First-principles data

Zr4Se3S in #5 by DFT (r2SCAN) => ΔHf -1.61 eV atom⁻¹
FeCoNi5 in Imm2 by DFT (r2SCAN) => net magnetization 1.15 μB per atom
Ru2RhAl in #123 by rSCAN => computed bandgap 0.00 eV
kesterite Cu2ZnGeS4 in I-4, -1% uniaxial strain along [110] by DFT-LDA => volume per atom 17.6 A^3/atom